Simulation summary

Crystal & Case & Functional & Remark & Minimum B–H bond length [Å] & Maximum bond distance r$_{max}$(B–H) [Å] & Bond length between adsorbate B and surface O [Å] & Perpendicular height above the outermost heavy atom of the adsorbate-free substrate [Å] \\
\hline
hydroxylated (0001) slab of wurtzite ZnO (bridging OH: 5.6 nm⁻²) & B atom (in B2H6; bonded to 3 H, and to O of the surface) of reacted B2H6 (rearranged), surface concentration Γ = 0.92 nm⁻² & r2SCAN+rVV10 & the slab has an unscreened polarization field; other products may be lower & 1.20 & 1.34 & 1.42 & 1.1 \\